[transition-state theory on r²SCAN+rVV10] bare ruthenium(0001), reaction Hf(NEtMe)4 → C12H31HfN4* + H* (by C-H scission; Hf(NEtMe)4 = tetrakis(ethylmethylamido)hafnium) at a full inhibitor layer of ethanol (bound by EtOH → C2H5O* + ½ H2; 5.7 per nm²), less one molecule per cell,, 1.57 nm² supercell, gas pressure 10 Pa (remark: not checked against measurements; with estimated vibrations): Arrhenius activation energy for reaction from the adsorbed state (250 °C) = 0.72 eV, log10 A (s⁻¹), reaction from the adsorbed state, 250 °C = 9.7, log10 of the rate constant from the adsorbed state in s⁻¹ at 250 °C = 2.8, log kb (base 10, backward reaction, s⁻¹) at 250 °C = 4.7, log10 γ (γ = reaction probability per collision) at 250 °C = -11.1
[transition-state theory on rev-vdW-DF2//r²SCAN+rVV10] a-SiO2 with a surface OH coverage of 4.1 per nm², reaction O-H* + HfCl4 → O-HfCl3* + HCl at a full inhibitor layer of butanoic acid (bound by nPrCOOH + OH* → C4H7O2* + H2O; 3.4 per nm²), less one molecule per cell,, 1.45 nm² supercell, gas pressure 10 Pa (remark: not checked against measurements; an unconfirmed saddle; one patch of a glass that a learned potential made; the slab has a lower form; with estimated vibrations): Arrhenius activation energy for reaction from the adsorbed state (250 °C) = 0.58 eV, log10 of the rate constant from the adsorbed state in s⁻¹ at 250 °C = 7.5, log10 γ (γ = reaction probability per collision) at 250 °C = 0.0
[transition-state theory on optB88-vdW//r²SCAN+rVV10] bare tungsten(110), reaction Ru(EtCp)2 → C14H17Ru* + H* (by C-H scission; Ru(EtCp)2 = bis(ethylcyclopentadienyl)ruthenium) at a full inhibitor layer of acetic acid (bound by AcOH → C2H3O2* + ½ H2; 7.4 per nm²), 1.48 nm² supercell, gas pressure 10 Pa (remark: not checked against measurements; from a constrained structure, not a true saddle; the inhibitors move aside, over an unknown barrier; with estimated vibrations): Arrhenius activation energy for reaction from the adsorbed state (250 °C) = 3.54 eV, log10 of the rate constant from the adsorbed state in s⁻¹ at 250 °C = -21.5, log10 γ (γ = reaction probability per collision) at 250 °C = -33.7
[transition-state theory on r²SCAN+rVV10] a-Si3N4 with 4.3 NH2/nm² and 4.3 NH/nm², reaction CoCp(CO)2 → Co(C5H5)(CO)* + CO (CoCp(CO)2 = dicarbonyl(cyclopentadienyl)cobalt), 1.16 nm² supercell, gas pressure 10 Pa (remark: this method missed its lab check on sticking probabilities; a spin crossing wasn't calculated; its edge-sharing tetrahedra may be unusually reactive; its electronic state is in doubt; one patch of a glass that a learned potential made; the slab has a lower form; with estimated vibrations): Arrhenius activation energy for reaction from the adsorbed state (250 °C) = 1.40 eV, log10 A (s⁻¹), reaction from the adsorbed state, 250 °C = 11.1, log10 of the rate constant from the adsorbed state in s⁻¹ at 250 °C = -2.3, log kb (base 10, backward reaction, s⁻¹) at 250 °C = 9.5, log10 γ (γ = reaction probability per collision) at 250 °C = -13.1
[transition-state theory on optB88-vdW//r²SCAN+rVV10] buckled-dimer p(2×2) phase of the clean (100) face of germanium, reaction SiH3Me → SiH2Me* + H* (SiH3Me = methylsilane), 1.28 nm² supercell, gas pressure 10 Pa (remark: r2SCAN+rVV10 missed its lab check on sticking probabilities; a lower path may exist): Arrhenius activation energy for reaction from the adsorbed state (250 °C) = 0.75 eV, log10 of the rate constant from the adsorbed state in s⁻¹ at 250 °C = 5.1, log kb (base 10, backward reaction, s⁻¹) at 250 °C = -2.3, log10 of the one-way (forward) rate per site in s⁻¹ at 250 °C, with no reverse reaction = -2.0
[transition-state theory on optB88-vdW//r²SCAN+rVV10] Si(110), with one H on each top Si atom, reaction Si-H* + BCl3 → Si-Cl* + BHCl2, 1.25 nm² cell, gas at 10 Pa (remark: r2SCAN+rVV10 missed its lab check on sticking probabilities): Arrhenius activation energy for reaction from the adsorbed state (250 °C) = 0.97 eV, log10 of the rate constant from the adsorbed state in s⁻¹ at 250 °C = 2.2, log kb (base 10, backward reaction, s⁻¹) at 250 °C = 0.5, log10 γ (γ = reaction probability per collision) at 250 °C = -10.5
[transition-state theory on r²SCAN+rVV10] bare Pt(111), reaction MoCl5 → MoCl4* + Cl* at a full inhibitor layer of bis(dimethylamino)dimethylsilane (bound by SiMe2(NMe2)2 → SiC6H17N2* + ½ H2; 1.2 per nm²), 1.67 nm² cell, gas at 10 Pa (remark: not checked against measurements; with estimated vibrations): Arrhenius activation energy for reaction from the adsorbed state (400 °C) = 0.23 eV, log10 A (s⁻¹), reaction from the adsorbed state, 400 °C = 13.2, log10 of the rate constant from the adsorbed state in s⁻¹ at 400 °C = 11.5, log kb (base 10, backward reaction, s⁻¹) at 400 °C = 11.7, log10 of the one-way (forward) rate per site in s⁻¹ at 400 °C, with no reverse reaction = 4.1
[transition-state theory on r²SCAN+rVV10] bare TiN(100), reaction RuO4 → RuO3* + O* at a full inhibitor layer of 1,2,4-triazole (bound by triazole → C2H2N3* + ½ H2; 5.6 per nm²), less one molecule per cell,, 1.78 nm² cell, gas at 10 Pa (remark: not checked against measurements; from a constrained structure, not a true saddle; with estimated vibrations): Arrhenius activation energy for reaction from the adsorbed state (250 °C) = 0.59 eV, log10 A (s⁻¹), reaction from the adsorbed state, 250 °C = 13.2, log10 of the rate constant from the adsorbed state in s⁻¹ at 250 °C = 7.5, log kb (base 10, backward reaction, s⁻¹) at 250 °C = 11.5, log10 of the one-way (forward) rate per site in s⁻¹ at 250 °C, with no reverse reaction = 4.3